We ran HSE06 on a missing oxygen atom near the interface of o-Hf0.5Zr0.5O2(100) on a-SiO2 (distance to interface 1 = 5.7 Å, in a-SiO2, Si coordination number 2) (remark: one site in one model; a metastable level; includes a wider rearrangement of the stack; not converged with the cell's size; this method missed its lab check) and found that its (+2/+1) charge transition level above the VBM of orthorhombic Hf0.5Zr0.5O2 is 3.38 eV, its transition level below conduction band of orthorhombic Hf0.5Zr0.5O2 (+2/+1) is 2.19 eV, its trap energy ET − EV for the +2/+1 transition, with respect to the a-SiO2 valence band is 3.81 eV, its conduction band minimum of amorphous SiO2 minus the (+2/+1) charge transition level is 3.66 eV, its (+1/0) charge transition level above the VBM of orthorhombic Hf0.5Zr0.5O2 is 3.00 eV and its transition level below conduction band of orthorhombic Hf0.5Zr0.5O2 (+1/0) is 2.57 eV.
When a missing oxygen atom near the interface of o-Hf0.5Zr0.5O2(100) on a-Al2O3 (d = 0.0 Å from interface 1 into a-Al2O3, first shell 2 Al / 1 Hf / 1 Zr) is calculated with r²SCAN (remark: one site in one model; one charge is only metastable; the glass itself may hold the carrier; a lower electronic state wasn't relaxed; the same calculation in HSE06 missed its lab check), the (-1/-2) charge transition level above the VBM of orthorhombic Hf0.5Zr0.5O2 is 4.91 eV.